Computed values

rev-vdW-DF2//r2SCAN+rVV10 run on Si(100) (2×1) reconstructed surface with every dimer atom capped by one H, reaction Si-H* + MoOCl4 → Si-Cl* + MoHOCl3, 1.18 nm² of surface per supercell (remark: r2SCAN+rVV10 missed its lab check on barriers; an electron probably moves on adsorption) finished: activation barrier from the adsorbed state = 0.82 eV
r2SCAN run on wz-GaN with a cation-site Gd concentration of 33.3%, (0001) thin film under -1% biaxial strain, one quasirandom Ga32Gd16N48 supercell (remark: not checked against measurements) finished: open-circuit longitudinal sound velocity along the c axis = 5.93 km s⁻¹
LDA run on polar orthorhombic (Pca21) HfO2 with Sn on 25% of the cation sites, stress-free, one quasi-random Hf24Sn8O64 cell, uniform polarization reversal through the tetragonal structure (remark: the same calculation in r2SCAN+rVV10 missed its lab check; the tetragonal structure is distorted; real films switch at far lower fields) finished: theoretical intrinsic coercivity from the steepest slope of the polarization-reversal path, forward = 18.6 MV/cm, theoretical intrinsic coercivity from the steepest slope of the polarization-reversal path, backward = 12.6 MV/cm
rev-vdW-DF2 run on SiHCl3(a) → SiHCl2(a) + Cl(a) on the (110) face of CsCl-prototype RuSi terminated by both Ru and Si (remark: it probably has a faster way to split; DFT didn't follow the whole path) finished: TS Cl···Si distance (bond cleavage) = 2.15 Å, magnitude of the imaginary frequency at the transition state in the rigid-slab approximation = 152 cm⁻¹, total net Bader charge of the adsorbed species in the TS geometry = -0.17 e, ZPE correction to E_a,fwd = -0.02 eV
PBE0-D3(BJ)//ωB97X-D3(BJ) run on dissociative (e,2e) ionization of gas-phase BCl3(PH3) to PH3⁺ and neutral BCl3 (remark: not checked against measurements) finished: thermochemical reaction threshold ΔE(0 K) = 10.06 eV
r2SCAN+rVV10//rev-vdW-DF2 run on N2H4(ads) → NH2NH(ads) + H(ads) on Ru(0001) at an O precoverage of 11.8 nm⁻², slab area 1.02 × 10⁻¹⁴ cm² per cell (remark: the same calculation in rev-vdW-DF2 missed its lab check on clean surfaces' barriers; any barrier to entering the layer is left out) finished: transition-state energy relative to the gas-phase reactant = -0.04 eV
r2SCAN+rVV10 run on SiO2(101) (α-cristobalite, single SiOH: 4.9 nm⁻²), Ga atom (bonded to 3 C, and to O of the surface) of intact adsorbed GaEt3, adsorption density 0.61 nm⁻² finished: shortest Ga–C bond length = 1.98 Å, largest bonded Ga–C distance = 2.00 Å, adsorbate–surface Ga–O bond length = 2.21 Å, vertical distance above the highest heavy atom of the adsorbate-free surface = 2.0 Å
r2SCAN+rVV10 run on MgO(111) pre-hydroxylated to 13.1 bridging OH per nm², with 8.7 HF per nm² subsequently adsorbed, periodic surface cell, 0.92 nm² in area (remark: a rebuilt layer, which a real surface needn't reach) finished: average Bader charge on added F atoms coordinated to 3 Mg = -0.91 e, mean bonded F-Mg interatomic distance, added F attached to 3 Mg = 1.987 Å
HSE06 (partly with r2SCAN force constants) + T-matrix and Boltzmann transport run on monoclinic gallium(III) oxide, substitutional As impurity at the O site (As(O)), O site (CN = 3, 2 tetrahedral Ga neighbors), Q = -1, As off-site after relaxation, w/o free-carrier scattering, directional avg. (remark: the same calculation in r2SCAN missed its lab check on dopants that give free carriers; the defect's scattering is probably a little low) finished: κ_lat(300 K) at a defect concentration of 1×10¹⁷ cm⁻³ = 16.2 W m⁻¹ K⁻¹, κ_L at 300 K with 1 × 10¹⁸ defects/cm³ = 16.2 W m⁻¹ K⁻¹, κ_ph (T = 300 K, n_def = 1 × 10¹⁹ cm⁻³) = 15.6 W m⁻¹ K⁻¹, lattice contribution to the thermal conductivity at 300 K with 1 × 10²⁰ defects per cm³ = 12.3 W m⁻¹ K⁻¹, phonon heat conductivity for 1 × 10²¹ defects per cubic centimeter at 300 K = 6.36 W m⁻¹ K⁻¹
ωB97X-D3(BJ) run on bimolecular oxidative-addition reaction between RhH(CO)3(g) and HCl(g) producing RhH2Cl(CO)3(g) finished: S(products) − S(reactants) at 298 K and 1 bar = -145.6 J/(mol K), zero-point energy difference (products minus reactants) = 12.0 kJ/mol
LAK ΔSCF on r2SCAN geometries run on amorphous Ga-Zn oxide (Ga:Zn = 1:1), O atom (neighbours Ga at 1.83 Å (which has 4 O), Ga at 1.92 Å (5 O), Zn at 1.93 Å (5 O)), defect-free, quenched sample 1 (remark: not checked against measurements; a learned potential made the glass) finished: O 1s core-level binding energy shift relative to the O average in the defect-free film = -0.26 eV
transition-state theory on ωB97M-V//PBE0-D3(BJ) run on gas-phase reaction TiCp2Cl2 + HF → TiCpFCl2 + CpH (remark: not checked against measurements; the barrier from the reactants' complex may be much higher) finished: decadic logarithm of the rate per molecule (s⁻¹) at T = 200 °C with 100 Pa of the co-reactant = -12.0, decadic logarithm of the rate per molecule (s⁻¹) at T = 300 °C with 100 Pa of the co-reactant = -9.4, decadic logarithm of the rate per molecule (s⁻¹) at T = 400 °C with 100 Pa of the co-reactant = -7.6